When gaseous Zr(NH2)3(NMe2) (name: triamido(dimethylamido)zirconium) is calculated with binary-encounter-Bethe (BEB) theory on G0W0 levels//ωB97X-D3(BJ) (remark: not checked against measurements), the Maxwellian-averaged ionization rate coefficient at an electron temperature of 2 eV is 1e-15 m³/s, the Maxwellian-averaged ionization rate coefficient at an electron temperature of 3 eV is 6.7e-15 m³/s, the Maxwellian-averaged ionization rate coefficient at an electron temperature of 5 eV is 3.7e-14 m³/s and the Maxwellian-averaged ionization rate coefficient at an electron temperature of 10 eV is 1.7e-13 m³/s.
When the aqueous cleavage of the Si-N bond of Si(NH2)2-NH in the ring Si(NH2)2NH(SiH2NH)3 (a cluster model of silicon nitride) by HF2⁻ (3 further explicit waters, etchant at 1 mol/L, associative path) is calculated with ωB97M-V/SMD//B3LYP-D4 (remark: this method missed its lab check), the relative Gibbs energy of the post-reaction complex (25 °C, separated reactants as zero) is -56.7 kJ mol⁻¹.
When interstitial Cl in a Ti₃AlC(001)/m-HfO₂(001)/Ti₃AlC(001) stack (distance to the outermost electrode plane 1.9 Å, interface 1, sheet density 7.5×10¹³ cm⁻²) is calculated with LAK (remark: one site in one model; another form of the defect shifts it differently; only its sign was checked against measurements), the electron barrier shift (positive for an increase in effective work function) is -0.05 eV.
When the aqueous cleavage of the Si-N bond of Si(OH)3-NH2 (a cluster model of silicon nitride) by NH3 (3 further explicit waters, etchant at 1 mol/L, associative path) is calculated with ωB97M-V/SMD//B3LYP-D4 (remark: this method missed its lab check; ωB97M-V's Si-N barriers are far below those from measured etch rates), the contribution of the gas-phase electronic energy to Δ‡G at T = 25 °C is -9.9 kJ mol⁻¹, the continuum solvation contribution to the Gibbs energy of activation at 25 °C is -11.2 kJ mol⁻¹, the zero-point vibrational energy (ZPVE) contribution to the Gibbs energy of activation at 25 °C is 17.9 kJ mol⁻¹, the ΔH‡_thermal (25 °C, excl. ZPE) is -3.4 kJ mol⁻¹ and the −TΔS‡ at 25 °C is 57.4 kJ mol⁻¹.
When the complex formed by a zinc-for-gallium substitution and an aluminum-for-gallium substitution (Zn_Ga–Al_Ga) in wurtzite gallium nitride (charge 0, spin 1/2, about C1 symmetry, nucleus: N with 3 Ga at 1.91 to 1.95 Å and 1 Zn at 1.98 Å, 3.34 Å from the atom with the most spin) is calculated with PBEsol on HSE06 geometries, the ¹⁴N isotropic hyperfine coupling constant is 1.09 MHz, the ¹⁴N anisotropic hyperfine constant b (A∥ = a + 2b) is 2.37 MHz and the spin density integrated over the atom's Voronoi cell is 0.046 electrons.
We ran r2SCAN+rVV10 on one Ar atom in Ta₃N₅ in non-crystalline form (at one cell's bottleneck, in a ring of 5 Ta and 5 N atoms, centred 0.77 Å from the nearest atom of the undisturbed glass, closest contact Ar to N 2.65 Å) (remark: not checked against measurements; a learned potential made the glass; bonds of the glass change; a lower path may be missing) and found that its activation energy for permeation, from the gas phase to the top of the easiest path through the glass is 6.64 eV, its activation energy for diffusion, from the most stable site to the top of the easiest path through the glass is 5.24 eV and its ZPE correction to the permeation barrier is 0.03 eV.
We ran HSE06 ΔSCF on r2SCAN geometries on a Ga atom (neighbours O at 1.84, 1.84 and 1.88 Å; H at 1.55 Å; nearest metal Zn at 3.01 Å; 1.55 Å from the defect) at an O vacancy with one H 3.9 Å away (charge -1; as H on metal; the missing O was bonded to 2 Ga and 2 Zn; the metals nearest to the vacant site are Ga at 1.4 Å, Ga at 1.7 Å, Ga at 2.1 Å, Ga at 3.0 Å and Ga at 3.6 Å) in amorphous oxide of Ga and Zn in the atomic ratio 5:1 (remark: not checked against measurements; a learned potential made the glass; metals trap two of the electrons; without the cell's charged background, about 0.2 eV higher per unit of positive charge) and found that its Ga 2p core-level shift (CLS) from the mean Ga binding energy in the pristine film is -0.34 eV.
When the reaction Ge-Se + CH3OH → Ge-OCH3 + H-Se of one molecule with one Ge-Se bond in amorphous GeSe (at one 2.58 Å bond picked as typical, with the attacked Ge bonded to 2 Se and 1 Ge, and the leaving Se to 3 Ge at angles of 92° and 93° to the bond, with the molecule beside it, before it reacts) is calculated with r2SCAN+rVV10 (remark: a learned potential made the glass), the distance between the attacked Ge and the leaving Se is 2.57 Å, the distance of the molecule's oxygen atom from the attacked germanium atom is 3.41 Å, the distance between the O of the molecule and the transferred H is 0.98 Å and the Se(leaving)–H(transferred) distance is 5.26 Å.
We ran CCSD(T)//ωB97X-D3(BJ) on the gas-phase dissociative electron attachment e⁻ + Si(SiMe3)F3 → Si(SiMe3)F2 + F⁻ (remark: not checked against measurements) and found that its E_th (thermochemical, 0 K) is 3.57 eV.
When Sn(C₆H₄O₇)(H₂O)²⁻ (aq) (distorted seesaw, singlet, ligand bound by 1 alcohol O and 2 carboxyl O; ligand, in any protonation state: citrate) is calculated with B3LYP-D4/C-PCM with no outer waters, the highest harmonic vibrational frequency is 3812 1/cm.
We ran PBEsol on HSE06 geometries on S on O's site next to a vacancy of Si in alpha-quartz SiO2 (P3221) (charge -1, spin 1/2, about C1 symmetry, nucleus: O with 1 Si at 1.58 Å, 2.22 Å from the atom with the most spin) (remark: this charge is never the stable one) and found that its ¹⁷O hyperfine coupling (A_xx + A_yy + A_zz)/3 is -115 MHz, its anisotropic ¹⁷O hyperfine coupling constant b (A∥ = a + 2b) is -41.4 MHz, its oxygen-17 quadrupole coupling constant (QCC) is -4.74 MHz and its spin density integrated over the atom's Voronoi cell is 0.271 electrons.
We ran DFT (r2SCAN) on an additional rhodium atom in the amorphous GeS₂ matrix (charge state 0, averaged over the lowest-energy site in each cell) (remark: not checked against measurements; a learned potential made the glass; the guest binds to a flaw of the glass in some cells; the glass settled further in some cells) and found that its solution energy referenced to bulk Rh is -0.22 eV and its insertion energy relative to an isolated Rh atom is -5.63 eV.
When the gas-phase abstraction CrO2Cl2 + CH3 → CrO2Cl + CH3Cl is calculated with ωB97X-D3(BJ), the first reactant's reacting Cr–Cl bond length is 2.11 Å, the Mayer bond order in reactant 1 of the Cr–Cl bond involved in the reaction is 1.05 and the net charge on the Cr atom in reactant 1 by Hirshfeld partitioning is 0.70 e.
We ran r2SCAN+rVV10 on the band of the bend of OH bonded to two Hf (the 4th highest in wavenumber of 4 such; one mode per cell) at the reacting site before the step O-H* + HfCl4 → O-HfCl3* + HCl on a-HfO₂ (6.7 OH/nm²) (lateral cell size 1.2 nm²) (remark: such values missed their lab check in r2SCAN+rVV10; one small patch, and a learned potential made the glass; less sure, as it couples to atoms that were held) and found that its ω_harm is 455 1/cm and its harmonic wavenumber after deuteration (H → D) is 339 1/cm.
We ran rev-vdW-DF2 on an ordered monolayer of the thiol C6HF5S (R-SH → RS* + ½ H2, R = pentafluorophenyl) on pristine (110) face of RuAl (1-molecule cell, 2.66 molecules/nm²) (remark: this kind of calculation missed its lab check; r2SCAN+rVV10's magnetism here may be an artefact; such tilts were far too large; a packing with broken molecules is lower, so the layer may not last) and found that its off-normal tilt of the molecular chains is 46 °.
When an aluminum-for-carbon substitution (Al_C) in 4H-silicon carbide (k configuration on the C sublattice, M(q = +3) = 2 μ_B, M(q = +2) = 1 μ_B) is calculated with DD-r2SCAN (remark: the spin is unsure; the same atoms are lower as another defect; such values missed their lab check), the vertical emission energy for recombination of a conduction band electron with the defect in charge state +3 is 2.21 eV, the E_opt (vertical), electron photoionization to the conduction band from charge +2 is 3.14 eV, the vertical optical emission energy, defect to valence band, charge +2 before capture is 0.36 eV and the Franck-Condon photoionization energy for hole release from charge +3 is 1.29 eV.
We ran DFT-LDA on Ba-doped, O-deficient tetragonal Hf₀.₅Zr₀.₅O₂ (P42/nmc) with Ba on 6.25% of cation sites and compensating vacancies on 3.12% of O sites (lattice-matched to the polar phase's (111) plane under 0% biaxial strain, own minimum-energy orientation, cation disorder from a single Hf₁₅Zr₁₅Ba₂O₆₂ SQS) (remark: the same calculation in r2SCAN+rVV10 missed its lab check; the tetragonal cell is distorted, and is tetragonal only on average) and found that its relative energy with respect to the ferroelectric Pca2_1 film is -9.0 meV per formula unit.
We ran ωB97M-V//r2SCAN+rVV10 on the reaction AsH2C(CH3)3(g) → AsHC(CH3)3* + H* (dissociative adsorption; AsHC(CH3)3 goes to the Ga atom and H to the As atom) at two bonded surface atoms (bare Ga and bare As) on GaAs(110) surface without adsorbates (1.35 nm² slab cell) (remark: not checked against measurements) and found that its pre-reaction adsorption energy, negative when bound is -1.05 eV and its ΔE_rxn from the separated reactants to the product is -0.85 eV.
We ran RPBE on r2SCAN geometries on rhenium impurity atoms dissolved in IrSi (iridium monosilicide) (#62) (chemical potentials bounded by the elemental phases or spontaneous vacancy formation, competing compounds not considered) (remark: not checked against measurements) and found that its Q_int (equilibrium, Ir-rich, from the most stable site) is 3.43 eV and its Q_int (equilibrium, Si-rich, from the most stable site) is 4.76 eV.
We ran PBEsol on r2SCAN geometries on one additional W atom in an amorphous borosilicate network with four B atoms per 15 Si atoms (E_F at midgap) (remark: not checked against measurements; the glass is a bond-switching model; no lower charge was tried) and found that its most stable charge state is 0.00 e.
When the complex formed by a missing oxygen atom and a calcium-for-aluminum substitution (v_O–Ca_Al) in sapphire (alumina) (charge +2, spin 1/2, about C1 symmetry, nucleus: Al with 6 O at 1.83 to 1.97 Å, 1.89 Å from the atom with the most spin) is calculated with r2SCAN on HSE06 geometries (remark: the isotropic part lacks core polarization), the ²⁷Al isotropic hyperfine coupling constant is -20.8 MHz and the ²⁷Al dipolar hyperfine coupling b (A_∥ = a_iso + 2b) is 0.76 MHz.
When the Si(NHSiH₃)₂(NH₂)-NH₂ + NH₄⁺/HF₂⁻ reaction in water (Si–N cleavage, silicon nitride cluster model) (associative reaction path, 1 M etchant as a preformed complex, 3 added explicit waters) is calculated with PBE0-D3(BJ)/SMD//B3LYP-D4 (remark: this method missed its lab check), the complexation free energy at 25 °C (reactant complex minus separated reactants) is 3.7 kJ mol⁻¹, the Gibbs free energy of the first transition state (Si-F bond formation) relative to the separated reactants at 25 °C is 27.0 kJ mol⁻¹, the Gibbs free energy change for forming the intermediate adduct from the separated reactants at 25 °C is -32.0 kJ mol⁻¹, the G(TS2) − G(separated reactants) for the Si–N bond-breaking step at 25 °C is -8.1 kJ mol⁻¹ and the relative Gibbs energy of the post-reaction complex (25 °C, separated reactants as zero) is -66.6 kJ mol⁻¹.
We ran DD-r2SCAN on a scandium-for-gallium substitution (Sc_Ga) in zinc-blende gallium antimonide (lowest-energy structure taken separately for each charge) (remark: not checked against measurements) and found that its isotropic elastic dipole in charge state 0 (positive for lattice expansion) is 5.3 eV.
We ran rev-vdW-DF2//r2SCAN+rVV10 on the ligand transfer F* + TiCl4 → Cl* + TiFCl3, which hands Cl to a top Sn atom (originally bonded to 6 F; already with 1 Cl in place of as many F) on SnF₄(001) surface (lateral cell area of 1.65 nm²) (remark: not checked against measurements) and found that its binding energy of the reactant on the surface before reaction (negative if bound) is -0.24 eV, its reaction energy to the adsorbed products, referenced to the separated reactants, excluding desorption is 0.04 eV and its net reaction energy including product desorption, relative to the separated reactants, for the lowest-energy surface form found is 0.33 eV.